## O (P42/mnm, tetragonal)
HSE06+D3 results
remark: without LO-TO splitting
maximum zone-center phonon frequency (no LO-TO splitting): 1734 cm^-1